Crystal & Symmetry & Case & Method & Remark & Result \\
\hline
monoclinic HfO2 & P21/c & La on Hf's site next to interstitial H, charge +1, spin 1/2, about C1 symmetry, nucleus: Hf with 7 O at 2.02 to 2.47 Å, 2.05 Å from the atom with the most spin & PBEsol on HSE06 geometries & the isotropic part lacks core polarization & ¹⁷⁷Hf isotropic hyperfine parameter a_iso -14.6 MHz; dipolar ¹⁷⁷Hf hyperfine coupling constant T (A∥ = a_iso + 2T) -0.69 MHz \\
gas-phase dissociative electron attachment e⁻ + ZrCpH → ZrCp⁻ + H & - & - & B2GP-PLYP-D3(BJ)//ωB97X-D3(BJ) & not checked against measurements & thermochemical reaction threshold ΔE(0 K) 2.57 eV \\
Ta2O5 glass & - & reaction Ta-O + H2O → Ta-OH + H-O of one molecule with one Ta-O bond, attack at the Ta of one TaO6 unit, 2.05 Å bond taken as typical, leaving O shared by 3 Ta at 108° and 124° to this bond & rev-vdW-DF2 on r2SCAN+rVV10 geometries & the same calculation in r2SCAN+rVV10 missed its lab check on reaction energies; a learned potential made the glass; other bonds change too; the search is unsure in glasses with a metal; the attacked bond doesn't fully break & reaction energy relative to the gas-phase molecule and the pristine glass (negative = exothermic) 0.00 eV \\
In-Ga-Zn oxide (amorphous, 2:1:1 metal atomic ratio) & - & O atom (neighbours Ga at 1.87 Å (which has 5 O), Ga at 1.89 Å (4 O), In at 2.12 Å (5 O)), pristine, quenched model 2, 1 eV broadening, energies calibrated against the measured ZnO peak & r2SCAN with a full core hole & not checked against measurements; a learned potential made the glass & peak photoabsorption cross section in the single-peaked O K-edge spectrum 1.38 Mb \\
tricarbonyl(1,3-cyclohexadiene)ruthenium adsorbed on α-cristobalite SiO2(101) with 4.9 single silanols per nm² & - & coverage 0.61 per nm², intact & r2SCAN+rVV10 & - & deformation energy of the substrate 0.12 eV; E(adsorbate in adsorbed geometry) − E(relaxed free adsorbate) 0.02 eV; adsorbate-surface interaction energy E_int at the adsorbed geometry -0.82 eV; nonlocal dispersion contribution to the adsorption energy -0.41 eV \\
alpha-Al2O3 & R-3c & Cl on O's site next to a vacancy of Al, charge +1, spin 1/2, about C1 symmetry, nucleus: Al with 6 O at 1.80 to 1.98 Å, 1.92 Å from the atom with the most spin & DFT-HSE06 & the ground state is unsure; the isotropic part lacks core polarization & a_iso(²⁷Al) -14.2 MHz; axial hyperfine coupling constant b of ²⁷Al with A∥ = a + 2b 0.81 MHz \\
intermetallic Mo3Al & Pm-3n, cubic & chlorine diffusing interstitially, Cl2 atmosphere at 1 bar, treated as a dilute solid solution with no compound precipitation & RPBE + harmonic transition-state theory on rescaled r2SCAN geometries and vibrations & not checked against measurements & log₁₀[Φ/(atoms m⁻¹ s⁻¹)] at 100 °C -74.0; log₁₀[Φ/(atoms m⁻¹ s⁻¹)] at 400 °C -33.2; log₁₀[Φ/(atoms m⁻¹ s⁻¹)] at 800 °C -14.3 \\
MoSi2-type Ti2Zn & I4/mmm, tetragonal & relaxed using the r2SCAN functional & LAK + Boltzmann transport with a constant mean free path & the same calculation in r2SCAN missed its lab check & ordinary Hall coefficient R_0 at 295 K in a weak field parallel to a (negative for electron-like carriers) -0.649 ×10⁻¹⁰ m³/C; ordinary Hall coefficient R_0 in the low-field limit (T = 295 K, H ∥ c, negative for electrons) -0.726 ×10⁻¹⁰ m³/C; direction-averaged ordinary low-field Hall coefficient R_H at 295 K (negative for electrons) -0.675 ×10⁻¹⁰ m³/C \\
a-InGaZnO4 cooled at a rate of 3 × 10¹² K/s & - & In atom (bonded to 4 O; to 5 O without the defect; 2.42 Å from the defect) at an O vacancy (charge 0; the missing O was bonded to 1 In, 1 Ga and 2 Zn; nearest metals Zn at 1.7 Å, Ga at 1.8 Å, Zn at 2.3 Å, In at 2.4 Å and Zn at 2.9 Å) & DFT-r2SCAN & such values missed their lab check, which had only other elements; a learned potential made the glass; the sign means little, as η is near 1 & quadrupole coupling constant C_Q of ¹¹⁵In 212 MHz; asymmetry parameter η of the electric field gradient tensor 0.97 \\
clean Ru(0001) & - & reaction NH3 → NH2* + H* (dissociative adsorption), cell cross-section 1.01 nm² parallel to the surface & RPBE//r2SCAN+rVV10 & not checked against measurements & adsorption energy before reaction (negative if bound) -0.63 eV; reaction energy with the separated reactants as the zero of energy, to the product -0.62 eV \\
In-Ga-Zn oxide (amorphous, 1:4:1 metal atomic ratio) & - & O atom (bonded to 2 Ga and 1 Zn; 1.58 Å from the defect) at an O vacancy holding two H (charge +2; as one H on metal and a hydroxyl; the missing O was bonded to 1 In and 2 Ga; nearest metals Ga at 1.6 Å, Ga at 2.0 Å, In at 2.6 Å, Ga at 3.2 Å and Ga at 3.3 Å) & DFT-r2SCAN & not checked against measurements; a learned potential made the glass; without the cell's charged background, about 0.2 eV higher per unit of positive charge; with the core hole its sign may differ & initial-state ΔBE(O 1s) vs. the O mean in the defect-free film 0.38 eV; initial-state O 1s core-level binding energy shift relative to the same atom in the defect-free structure 0.36 eV \\
HZO (HfZrO4) & Pc, monoclinic & copper at the hafnium position, polar orthorhombic polymorph, (001) planes occupied alternately by hafnium and zirconium, defect with net charge +2, electron spin 3/2 and symmetry close to C1 & PBEsol on HSE06 geometries & a lower, rearranged state exists & combined contribution of all copper atoms to the net spin magnetisation 0.02 electrons; combined contribution of all hafnium atoms to the net spin magnetisation -0.03 electrons; combined contribution of all oxygen atoms to the net spin magnetisation 3.05 electrons; combined contribution of all zirconium atoms to the net spin magnetisation -0.04 electrons \\
the gas-phase dissociative ionization e⁻ + WHF5 → WF5 + H⁺ + 2 e⁻ & - & - & B2GP-PLYP-D3(BJ)//ωB97X-D3(BJ) & not checked against measurements & thermochemical reaction threshold ΔE(0 K) 15.52 eV \\
CsCl-type RuSi(110) slab with Ru/Si termination and a NH2 adsorbate layer & - & 0.97 nm² of surface per periodic cell & RPBE//rev-vdW-DF2 & not checked against measurements; at best metastable in rev-vdW-DF2; lies above a mixture of thinner and denser layers in rev-vdW-DF2 & E_f per adsorbate at 13.4 nm⁻² (average, referenced to NH3(g) and H2(g)) 0.81 eV \\
rhodium aluminide (RhAl) & Pm-3m, cubic & randomly distributed H interstitials, N_defects/N_sites = 6.1/100 & DFT-PBEsol & - & density ρ 8.05 g/cm3; relative volume difference from the pristine crystal with the same number of sites (uncertain by 0.5 percentage points or more) 2.3 % \\
In-Ga-Zn oxide (amorphous, 1:3:6 metal atomic ratio) & - & Zn atom (bonded to 4 O; to 5 O without the defect; 3.19 Å from the defect) at interstitial H (charge -1; as H on metal; nearest metals Ga at 1.6 Å, Zn at 2.0 Å, Zn at 2.1 Å, Zn at 3.2 Å and Zn at 3.3 Å) & HSE06 on r2SCAN geometries & such values missed their lab check; a learned potential made the glass; usually not the lowest form at this charge & C_Q (e²qQ/h) of ⁶⁷Zn -19.2 MHz \\
amorphous oxide of Ga and Zn in the atomic ratio 1:5 & - & H atom (neighbours Zn at 1.68 Å (which has 3 O), Zn at 1.83 Å (4 O); nearest O at 2.45 and 2.61 Å) at interstitial H (charge 0; as H on metal; nearest metals Zn at 1.7 Å, Zn at 1.8 Å, Zn at 3.0 Å, Zn at 3.1 Å and Zn at 3.3 Å) & LAK on r2SCAN geometries & a learned potential made the glass; this form is never the stable one in HSE06 & s-orbital spin population in the atom's PAW sphere 0.122 electrons \\
F/Al(100) with 25.1 F atoms nm⁻² adsorbed on the originally clean surface & - & removal of one surface atom as AlF(g), simulation cell with a 1.27 nm² cross-section parallel to the surface & r2SCAN+rVV10 & not checked against measurements; a rebuilt layer, which a real surface needn't reach; an upper bound & energy of removal at the most favourable site found, using surface ligands where any are needed 4.66 eV \\
In-Ga-Zn oxide (amorphous, 3:2:1 metal atomic ratio) & - & Zn atom (bonded to 5 O; 2.55 Å from the defect) at interstitial H (charge +1; as a hydroxyl; nearest metals Ga at 2.4 Å, Zn at 2.5 Å, Ga at 3.1 Å, In at 3.2 Å and Zn at 3.7 Å) & DFT-r2SCAN & such values missed their lab check; a learned potential made the glass & C_Q (e²qQ/h) of ⁶⁷Zn 18.8 MHz; asymmetry parameter η of the electric field gradient tensor 0.26 \\
hydrogen-covered silicon (001) 2×1 surface & - & reaction SnCl4(g) + H* → SnCl3* + HCl(g) (exchange with a surface group; the two bonds swap partners) at a surface Si atom, cell cross-section 2.36 nm² parallel to the surface & RPBE//r2SCAN+rVV10 & not checked against measurements; a higher saddle may lie on the way; other bonds change too & activation energy from the adsorbed state 1.43 eV; E_TS − E(separated reactants) 1.82 eV; barrier for the back reaction of the adsorbed products 1.53 eV; overall reaction barrier, maximum energy rise from any state to a subsequent state, including product desorption 1.82 eV \\
Ir3Ge7 & Im-3m & r2SCAN structure & DFT-PBEsol & - & areal ballistic conductance for transport normal to the (001) plane 0.0877 ×10¹⁵ S/m²; areal ballistic conductance for transport normal to the (110) plane 0.0851 ×10¹⁵ S/m²; areal ballistic conductance for transport normal to the (111) plane 0.0857 ×10¹⁵ S/m² \\
rutile-type TiO2 with 1 Al and 1 Sb substituted on the Ti sublattice per 8-formula-unit cell & - & most stable arrangement identified, unstressed, Imm2 (No. 44), ideal rutile frame with a ≤ b & PBEsol on r2SCAN+rVV10 geometries & not checked against measurements & average Born effective charge of Al along the a axis 3.61 e; mean aluminum dynamical effective charge along the b axis 3.61 e; average Born effective charge of Al along the c axis 3.84 e; average Born effective charge of O along the a axis -2.75 e; mean oxygen dynamical effective charge along the b axis -2.75 e; average Born effective charge of O along the c axis -3.22 e \\
cleavage of SiHN(CH3)2* into N(CH3)2* and SiH* on IrSi(011) terminated by Si (axis convention b < a < c) & - & - & r2SCAN+rVV10//rev-vdW-DF2 & the same calculation in rev-vdW-DF2 missed its lab check & reaction barrier measured from the adsorbed reactant 0.78 eV \\
fault with slip vector ½ × 1/6[11-2] on (111) in a random fcc Al0.917Cu0.083 alloy & - & without solute segregation & PBEsol on r2SCAN geometries & not checked against measurements & GSFE 163 mJ/m² \\